DFT (PBE) predicts that a neutral manganese monovacancy (site 1 of 2) in tetragonal MgMn₃Te₄ [P4̄m2] (pure-element reservoirs, 32-atom supercell) (remark: doubtful: it includes the strain energy of another functional's geometry) has a formation energy of 1.12 eV.

DFT (PBE) predicts that a neutral nitrogen monovacancy (next to 2 Mo and 4 Nb) in orthorhombic NbMoN₂ [Pmm2] (32-atom simulation cell) has a density of states within about 0.4 eV of the Fermi level of 0.409 states/eV per atom.

AM05 predicts that the (112̄0) face of rhombohedral Cd₅S₄Se [R3m] (film thickness 4.2 Å) has an electron affinity of 3.43 eV.

SCAN gives an arsenic dopant on a silicon site (10-fold site) in rhombohedral CoCuSi₄ [R3̄m] (+4.5% biaxial strain in the (0001) plane (cubic {111}), 1 in 16 substituted) a density of states within about 0.4 eV of the Fermi level of 0.314 states/eV per atom.

vdW-DF-cx gives the (100) face of tetragonal TaPO₅ [P4/nmm] (film thickness 9.7 Å) (remark: doubtful: it includes the strain energy of another functional's geometry) a surface energy of 1.59 J/m².

HSEsol predicts that a 2D slab of Bi₂Sb₂Se₃Te₃ has a calculated band gap of 1.26 eV.

DFT (PBEsol) predicts that In substituting for Zn in LiZnSb [Cmc21] (1 in 8) has a lattice constant a of 4.595 Å, a lattice constant b of 7.553 Å, a lattice constant c of 7.087 Å, a mean distance from the doped site to its 7 nearest neighbours of 2.954 Å and a change in volume per atom of 3.409 %.

SevenNet-l3i5 (machine-learned potential) gives the (111) face of cubic Ag₂O [Pn3̄m] (film thickness 5.6 Å) a surface energy of 0.44 J/m².

HSE06@PBE predicts that the (010) surface of Ga2Al2P3As [Cm] (3.9 Å film) has an ionization energy of 6.28 eV.

DFT (PBEsol) gives a neutral arsenic interstitial in tetragonal CoCdAs [P4/nmm] (24-atom simulation cell) a largest shift of a host atom of 1.164 Å.

DFT (PBE) predicts that orthorhombic TaGa₂Ag [Fmmm] (remark: doubtful: the cell and its end members may not have kept one structure) has an energy of mixing from TaGa3 and TaAg3 in the I4/mmm structure of 197.1 meV/atom.

r2SCAN meta-GGA predicts that a neutral nitrogen monovacancy (next to 3 Ti and 3 Zr) in trigonal HfZrTiN₃ [P3m1] (24-atom simulation cell) has a mean outward shift of the defect site's first shell of neighbours of 0.058 Å and a largest shift of a host atom of 0.091 Å.

r2SCAN+D4 gives a phosphorus dopant on a sulfur site (site 2 of 5) in monoclinic Hg₂Zn₃S₅ [Cm] (substituted fraction x = 1/15) (remark: doubtful: it includes the strain energy of another functional's geometry) a substitution energy of 2.54 eV.

DFT-LDA gives monoclinic SnGeSiN₄ [P2₁/m] a volume of 12.8 Å³ per atom.

DFT (PBEsol) predicts that IrMoO5 [Amm2] has a density of states within about 0.2 eV of the Fermi level of 0.261 states/eV per atom.

WC predicts that the (110) face of orthorhombic InGa₂P₃ [Cmc2₁] (film thickness 3.9 Å) has an electron affinity of 3.55 eV.

DFT (PBEsol) gives zinc blende BeTe a static dielectric constant of 8.5.

DFT (PBEsol) gives the (001) surface of GdSb [Fm-3m] (15.3 Å film) (remark: doubtful) a density of states within about 0.2 eV of the Fermi level of 0.130 states/eV per atom and a spin polarisation near the Fermi level of 23.81 %.

DFT (PBE) gives rhombohedral Lu₄AlGa₃O₁₂ [R3] an electron effective mass of 0.34 electron masses.

DFT (PBE) gives trigonal MgCdZn₂O₄ [P3m1] an elastic Debye temperature of 354.1 K.

rev-vdW-DF2 predicts that a titanium dopant on an antimony site (site 1 of 2) in rhombohedral GeSb₂Se₄ [R3m] (12.5% Ti substitution) has a lattice constant a of 3.997 Å, a lattice constant c of 38.91 Å, a mean distance from the doped site to its 6 nearest neighbours of 2.641 Å and a change in volume per atom of -1.303 %.

DFT-LDA predicts that a 2D slab of monoclinic TiZrTe₄ [P2/m] (1L nanosheet) (remark: doubtful: the k-mesh, or the interpolation on it, may be too coarse) has a density of states within about 0.2 eV of the Fermi level of 0.332 states/eV per atom.

GFN1-xTB (tight binding) gives an iodine dopant on a selenium site (site 2 of 3) in trigonal ZrPt₂Se₆ [P3̄m1] (substituted fraction x = 1/24) a density of states within about 0.4 eV of the Fermi level of 0.703 states/eV per atom.

SevenNet-0 (machine-learned potential) gives the (112̄0) face of hexagonal AuAg [P6̄m2] (film thickness 8.8 Å) a surface energy of 0.85 J/m².